Tl12O5Se in C2/m, #12 by r2SCAN+rVV10 -> zz component of the Se electric-field-gradient tensor in its principal axis system 1.08 ×10²¹ V/m², electric field gradient asymmetry η at the selenium nucleus 0.09
Ta2ZnAl3 in P6_3/mmc, #194 by r²SCAN -> zz component of the Ta electric-field-gradient tensor in its principal axis system -12.0 ×10²¹ V/m², electric field gradient asymmetry η at the tantalum nucleus 0.00, magnitude of e²qQ/h at the Ta site 923 MHz, highest-frequency Ta NQR line 198 MHz, zz component of the Zn electric-field-gradient tensor in its principal axis system 2.17 ×10²¹ V/m², electric field gradient asymmetry η at the zinc nucleus 0.00
NbOF3 in P2_12_12_1, #19 by r²SCAN -> zz component of the Nb electric-field-gradient tensor in its principal axis system -5.06 ×10²¹ V/m², electric field gradient asymmetry η at the niobium nucleus 0.94, magnitude of e²qQ/h at the Nb site 39.1 MHz, highest-frequency Nb NQR line 6.03 MHz, zz component of the O electric-field-gradient tensor in its principal axis system 1.80 ×10²¹ V/m², electric field gradient asymmetry η at the oxygen nucleus 0.30
Hf5In2C3 in R-3m, #166 by r²SCAN -> zz component of the In electric-field-gradient tensor in its principal axis system -25.6 ×10²¹ V/m², electric field gradient asymmetry η at the indium nucleus 0.00, magnitude of e²qQ/h at the In site 478 MHz, highest-frequency In NQR line 79.7 MHz
K2Ti(O2)F4·H2O in P21/c by r²SCAN -> zz component of the Ti electric-field-gradient tensor in its principal axis system 1.47 ×10²¹ V/m², electric field gradient asymmetry η at the titanium nucleus 0.79, magnitude of e²qQ/h at the Ti site 8.80 MHz, highest-frequency Ti NQR line 1.76 MHz
GdMoO4 in I41/amd by r2SCAN+U -> zz component of the Gd electric-field-gradient tensor in its principal axis system 13.5 ×10²¹ V/m², electric field gradient asymmetry η at the gadolinium nucleus 0.00, magnitude of e²qQ/h at the Gd site 416 MHz, highest-frequency Gd NQR line 208 MHz, zz component of the Mo electric-field-gradient tensor in its principal axis system 1.41 ×10²¹ V/m², electric field gradient asymmetry η at the molybdenum nucleus 0.03
LaHf4N6 in Cmcm, #63 by r²SCAN -> zz component of the La electric-field-gradient tensor in its principal axis system 9.40 ×10²¹ V/m², electric field gradient asymmetry η at the lanthanum nucleus 0.63, magnitude of e²qQ/h at the La site 46.8 MHz, highest-frequency La NQR line 9.61 MHz
Li2NiSi3 in P63/mmc by r²SCAN -> zz component of the Li electric-field-gradient tensor in its principal axis system 0.08 ×10²¹ V/m², electric field gradient asymmetry η at the lithium nucleus 0.00, magnitude of e²qQ/h at the Li site 0.075 MHz, highest-frequency Li NQR line 0.038 MHz, zz component of the Ni electric-field-gradient tensor in its principal axis system 2.27 ×10²¹ V/m², electric field gradient asymmetry η at the nickel nucleus 0.00
MgZr2TiN in P4/mmm, #123 by r²SCAN -> zz component of the N electric-field-gradient tensor in its principal axis system -1.98 ×10²¹ V/m², electric field gradient asymmetry η at the nitrogen nucleus 0.00, magnitude of e²qQ/h at the N site 0.979 MHz, highest-frequency N NQR line 0.734 MHz
ScCmO4 in P4/mmm, #123 by r²SCAN -> zz component of the Sc electric-field-gradient tensor in its principal axis system 0.59 ×10²¹ V/m², electric field gradient asymmetry η at the scandium nucleus 0.00, magnitude of e²qQ/h at the Sc site 3.15 MHz, highest-frequency Sc NQR line 0.674 MHz, zz component of the O electric-field-gradient tensor in its principal axis system 3.91 ×10²¹ V/m², electric field gradient asymmetry η at the oxygen nucleus 0.91
C6H18Br4N2Po in Cc, #9 by r2SCAN+rVV10 -> zz component of the Po electric-field-gradient tensor in its principal axis system -332 ×10²¹ V/m², electric field gradient asymmetry η at the polonium nucleus 0.03
Sr3Al2TiO9 in P-3m1, #164 by r²SCAN -> zz component of the Al electric-field-gradient tensor in its principal axis system 0.03 ×10²¹ V/m², zz component of the Ti electric-field-gradient tensor in its principal axis system -0.24 ×10²¹ V/m², electric field gradient asymmetry η at the titanium nucleus 0.00, magnitude of e²qQ/h at the Ti site 1.41 MHz, highest-frequency Ti NQR line 0.302 MHz
Ca2PtCu3Sn4 in P-4m2 by r²SCAN -> zz component of the Ca electric-field-gradient tensor in its principal axis system -0.40 ×10²¹ V/m², electric field gradient asymmetry η at the calcium nucleus 0.92, magnitude of e²qQ/h at the Ca site 0.393 MHz, highest-frequency Ca NQR line 0.076 MHz
YbFeRhGe2 in I-4m2, #119 by r²SCAN -> zz component of the Fe electric-field-gradient tensor in its principal axis system -2.49 ×10²¹ V/m², electric field gradient asymmetry η at the iron nucleus 0.00, zz component of the Rh electric-field-gradient tensor in its principal axis system 0.96 ×10²¹ V/m², electric field gradient asymmetry η at the rhodium nucleus 0.78, zz component of the Ge electric-field-gradient tensor in its principal axis system 5.70 ×10²¹ V/m², electric field gradient asymmetry η at the germanium nucleus 0.80
RbLa2AgTe4 in Cmcm, #63 by r2SCAN+rVV10 -> zz component of the Rb electric-field-gradient tensor in its principal axis system 1.00 ×10²¹ V/m², electric field gradient asymmetry η at the rubidium nucleus 0.84, magnitude of e²qQ/h at the Rb site 3.23 MHz, highest-frequency Rb NQR line 1.79 MHz, zz component of the Ag electric-field-gradient tensor in its principal axis system -3.16 ×10²¹ V/m², electric field gradient asymmetry η at the silver nucleus 0.81
CaCo6P4 in P-6m2, #187 by r²SCAN -> zz component of the Ca electric-field-gradient tensor in its principal axis system -1.62 ×10²¹ V/m², electric field gradient asymmetry η at the calcium nucleus 0.07, magnitude of e²qQ/h at the Ca site 1.60 MHz, highest-frequency Ca NQR line 0.343 MHz